fluorinated m-ZrO₂(1̄11) with 18.0 F/nm², top Zr atom (originally bonded to 6 F; already out on the surface, 6.4 Å from its lattice site) carrying 2 NMe2 (the surface has 2 F fewer), on a reconstructed surface, cell area 1.33 nm² / r2SCAN+rVV10 (remark: includes a rearrangement of the surface; the surface has many rebuilt forms, and lower ones may exist; the surface is metastable, as it has a lower form) / Bader charge of the Zr atom: 2.52 e / total Bader charge of the ligands: -0.86 e / outward displacement of the Zr atom: -0.52 Å / length of the Zr atom's shortest bond to the surface: 2.18 Å / number of the Zr atom's remaining bonds to the surface: 4